MgMnCo2 (R-3m)
functional: HSEsol
calculated E_gap: 0.00 eV

CuBC4N4 (P-43m), +2% biaxial strain in the (110) plane
functional: PBEsol
average volume per atom: 15.6 Å^3/atom

M-type LuTaO4 (C2/c), +1% biaxial strain in the (100) plane
functional: HSE06
remark: doubtful
conduction-band effective mass: 1.42 m_e

La2Mo2C3 (lanthanum molybdenum carbide) (C2/m), +3% biaxial strain in the (100) plane, other dimensions held
functional: optB88-vdW
E(ε) − E(0): 23.59 meV atom⁻¹
average in-plane stress (tensile positive): 6.767 GPa

Ti2InAl (P4/mmm), -0.8% biaxial strain in the (100) plane
functional: r2SCAN+SOC
average volume per atom: 17.3 Å^3/atom

Hf-Fe-Al compound HfFe2Al (Fm-3m)
functional: SevenNet-0 (machine-learned potential)
average volume per atom: 13.6 Å^3/atom

CH7N7O4 (Pc), +3.6% biaxial strain in the (001) plane
functional: r2SCAN0
calculated E_gap: 4.96 eV

Au-In compound Au8In (I4/mmm), -0.75% uniaxial strain along [110]
functional: PBEsol
remark: doubtful
density of states within about 0.2 eV of the Fermi energy: 0.331 states/eV per atom

CrCo2Ge Heusler alloy, -3% biaxial strain in the (110) plane
functional: PBEsol
density: 9.236 g/cm^3
mean distance to the closest neighbouring atom: 2.375 angstrom
minimum first-shell distance around Co: 2.374 angstrom
maximum first-shell bond length around cobalt: 2.466 angstrom
strain component in the direction normal to (110): 2.329 %

Pd-Au-Bi compound Pd5AuBi4 (Immm), at 6 GPa
functional: BEEF-vdW
average volume per atom: 21.1 Å^3/atom

orthorhombic CaVO3 (Pnma)
functional: HSE06
average volume per atom: 10.5 Å^3/atom

LaZnSb (lanthanum zinc antimonide) (P6_3/mmc)
functional: r2SCAN
density of states within about 0.4 eV of the Fermi energy: 0.468 states/eV per atom

Ta3WAs4 (Cm)
functional: PBEsol
enthalpy of formation: -0.42 eV atom⁻¹

MnCuCoAl (F-43m)
functional: SevenNet-0 (machine-learned potential)
enthalpy of formation: -0.21 eV atom⁻¹

Lu3ZnN (lutetium zinc nitride) (P4/mmm)
functional: SevenNet-0 (machine-learned potential)
lowest q = 0 optical phonon frequency ν_opt (minus sign if imaginary): 51.84 cm-1

TiMnAs (P-62m), spins up-up-down
functional: r2SCAN
remark: doubtful
average volume per atom: 14.7 Å^3/atom

C14H10 (P21)
functional: HSE06+D3(BJ)
calculated E_gap: 3.67 eV

TiAu4 (I4/m), +2% biaxial strain in the (001) plane
functional: HSE06
calculated E_gap: 0.00 eV

Li2MgCuF6 (P4/mmm)
functional: r2SCAN+D4
density of states within about 0.2 eV of the Fermi energy: 0.113 states/eV per atom
spin polarization P close to the Fermi level: -100 %
largest local magnetic moment (spin contribution): 0.773 μB

TiMnIrCu (P42/mmc)
functional: PET-OMat-S (machine-learned potential)
VRH shear modulus G: 76.84 GPa
Hill-averaged Young's modulus: 198.9 GPa
elastic constant C11: 213.6 GPa
elastic constant C12: 118.1 GPa
elastic constant C13: 131.3 GPa
elastic constant C33: 274.8 GPa

Mg4Ag2Au4InGa (P2/m)
functional: PBEsol
enthalpy of formation: -0.40 eV atom⁻¹

C13H6Cl2N3O2 (P2_1/c), -3% biaxial strain in the (001) plane
functional: HSE06+D3
calculated E_gap: 1.23 eV

Ta2NbAsO10 (Cm)
functional: SCAN
calculated E_gap: 2.70 eV

BaCdAsF (P4/nmm), -0.75% uniaxial strain along [001]
functional: HSE06
conduction-band effective mass: 0.25 m_e